Computed values

Compound & Space group & System & Functional & Remark & Result \\
\hline
gas-phase ion-pair formation e⁻ + PMe2(NHtBu) → PMe(NHtBu)⁺ + CH3⁻ + e⁻ & - & - & CCSD(T)//ωB97X-D3(BJ) & not checked against measurements & thermochemical threshold energy at 0 K 9.03 eV \\
[Ba(OH)(H2O)7]⁺(aq) & - & dodecahedral, S = 0 & ωB97M-V/SMD//B3LYP-D4 with no outer waters & - & HOMO energy -9.860 eV; LUMO energy (may be a diffuse state) 0.268 eV; continuum solvation energy -349.9 kJ/mol; dipole moment (about the center of mass) 11.16 D \\
substitutional Co (on Si) at the (113) twin interface in Strukturbericht C54 TiSi2 & - & coverage of 1.4 solute atoms per nm², with c the longest axis and a the shortest & RPBE & not checked against measurements & segregation energy from the same sort of site in bulk TiSi2 (negative if bound) (most stable site) -2.41 eV \\
α-cristobalite SiO2(101) with 4.9 single silanols per nm² & - & band of the symmetric Ga-C stretch of CH3 bonded to Ga (one mode per cell) at the reacting site after the step Hf-O-H* + GaMe3 → Hf-O-GaMe2* + CH4 (earlier: HfCl4 binds at O-H and loses Cl as HCl, then H2O replaces the grafted group's Cl with OH, releasing HCl (three times)), 1.6 nm² cell & rev-vdW-DF2 & not checked against measurements; the product may have lower forms & infrared intensity (per cell, field normal to the surface) 0.5 km/mol \\
adsorbate-free Ta(110) & - & band of the skeletal bend at CH bonded to two C and two Ta (mixed with the symmetric Ta-C stretch of CH bonded to two C and two Ta; the lower in wavenumber of 2 such; 2 modes per cell) at the reacting site after the step RuCp2 → Ru(C5H5)* + C5H5*, lateral cell size 1.2 nm² & rev-vdW-DF2 & such values missed their lab check in r2SCAN+rVV10; the product may have lower forms & harmonic wavenumber (intensity-weighted mean) 517 cm-1 \\
Si-C bond cleavage in aqueous solution at the corner Si(OH)-CH2 site of the otherwise H-capped Si4(CH2)6 cage (model cluster for SiC) by OH⁻ & - & associative pathway, 3 additional explicit waters, etchant concentration 1 mol/L & ωB97M-V/C-PCM//B3LYP-D4 & this method missed its lab check & Gibbs energy of the reactant complex relative to the separated reactants (25 °C) 0.3 kJ/mol; Gibbs energy of the first transition state relative to the separated reactants (Si-O forms, 25 °C) 87.2 kJ/mol; Gibbs energy of the intermediate relative to the separated reactants (adduct, 25 °C) 76.5 kJ/mol; Gibbs energy of the second transition state relative to the separated reactants (Si-C breaks and H transfer, 25 °C) 122.1 kJ/mol; Gibbs energy of the product complex relative to the separated reactants (25 °C) -68.4 kJ/mol \\
bare InAs(110) & - & etch step (*AsF)(*F)2InF → the surface without it + InF3(g) (InF3 leaving; once the site has reacted with 3 F2), 1.57 nm² cell & r2SCAN+rVV10 & it's only for a move to another site; the saddle covers only part of the step; the saddle may be that of another motion & zero-point correction to the activation barrier -0.03 eV \\
gaseous Nb(SiMe3)F4 & - & name: tetrafluoro(trimethylsilyl)niobium & PBE0-D3(BJ)//ωB97X-D3(BJ) & not checked against measurements & vertical ionization energy 9.11 eV; adiabatic ionization energy (the cation is rearranged) 7.13 eV; vertical electron affinity 0.91 eV; adiabatic electron affinity 1.71 eV; anion vertical detachment energy 2.37 eV \\
bare Al(111) substrate & - & ordered monolayer of the carboxylic acid C3H6O2 (R-COOH → RCOO* + ½ H2, R = ethyl), grafting density 4.15 molecules/nm², 2 per simulation cell & optB88-vdW on rev-vdW-DF2 geometries & not checked against measurements; a thicker slab binds a little more weakly & reaction energy per molecule (from the uncoated surface and the gas, negative if favourable) -2.12 eV \\
five-coordinate site of α-AlF3(01-12) & - & ligand transfer F* + Ga(NMe2)3 → NMe2* + GaF(NMe2)2, which hands NMe2 to a top Al atom (originally bonded to 5 F), lateral cell area of 1.92 nm² & rev-vdW-DF2//r2SCAN+rVV10 & r2SCAN+rVV10 missed its lab check on barriers; a higher saddle may lie on the way; a lower path may exist; the saddle may be that of another motion & activation barrier (from the adsorbed state) 1.62 eV; transition-state energy (relative to the separated reactants) -1.24 eV; reverse barrier (from the adsorbed products) 0.70 eV \\
amorphous InGaZnO4 of low density (4.75 g/cm³) & - & O atom (neighbours In at 2.08 Å (which has 4 O), In at 2.09 Å (5 O), In at 2.13 Å (3 O); 2.43 Å from the defect) at an O vacancy (charge 0; the missing O was bonded to 2 In and 1 Ga; nearest metals In at 1.5 Å, Ga at 1.7 Å, Zn at 2.5 Å, In at 2.7 Å and Ga at 3.0 Å) & r2SCAN with half a core hole & such values missed their lab check; a learned potential made the glass; includes a lasting rearrangement of the glass & shift of the onset of the O K-edge absorption (relative to the same atom without the defect) -0.13 eV; shift of the centroid of the O K-edge absorption (relative to the same atom without the defect) -0.29 eV \\
dmap dissociation from adsorbed AlH2(dmap) on Al-terminated Ni2Al3(10-11) & - & dmap: 1-dimethylamino-2-propoxide & optB88-vdW//rev-vdW-DF2 & this method puts whole depositions too far uphill & reaction energy (each species adsorbed separately) 0.11 eV \\
rutile (titanium dioxide) & - & Hg atom occupying a Ti lattice site (Hg_Ti), total magnetization (μB): 1 for q = +1, 0 for q = 0 & r²SCAN & one charge is never the lowest (negative U); depends on the cell's size & mass-weighted displacement ΔQ between the charge states (+1/0) 1.96 amu^½ Å; largest displacement of an atom between the charge states (+1/0) 0.14 Å \\
bixbyite In2O3 & Ia-3 & interstitial Ni, charge +4, no free-carrier scattering, 1e20 defects/cm³ & PBEsol (partly with r2SCAN force constants) + T-matrix and Boltzmann transport & the same calculation in r2SCAN missed its lab check on dopants that give free carriers; the defect's scattering is probably a little low & lattice thermal conductivity at 200 K 10.1 W/(m K); lattice thermal conductivity at 400 K 5.96 W/(m K); lattice thermal conductivity at 600 K 4.47 W/(m K) \\
amorphous In-Ga-Zn-O (In:Ga:Zn = 1:4:1) & - & Ga atom (bonded to 4 O; 3.40 Å from the defect) at an O vacancy holding one H (charge -1; as H on metal; the missing O was bonded to 1 In, 1 Ga and 2 Zn; nearest metals Zn at 1.9 Å, Zn at 2.0 Å, Ga at 2.2 Å, In at 2.2 Å and Ga at 3.4 Å) & HSE06 on r2SCAN geometries & such values missed their lab check; a learned potential made the glass; metals trap two of the electrons, and in HSE06 such forms are almost never as stable as charge +1; includes a lasting rearrangement of the glass; the sign means little, as η is near 1 & quadrupole coupling C_Q of ⁷¹Ga -8.3 MHz \\
indium zinc oxide (amorphous, 5 In per 1 Zn) & - & O atom (bonded to 4 In; 2.94 Å from the defect) at an O vacancy holding one H (charge +1; as H on metal; the missing O was bonded to 4 In; nearest metals In at 2.0 Å, In at 2.3 Å, In at 2.5 Å, In at 2.9 Å and Zn at 3.4 Å) & HSE06 on r2SCAN geometries & such values missed their lab check; a learned potential made the glass & quadrupole coupling C_Q of ¹⁷O 2.40 MHz \\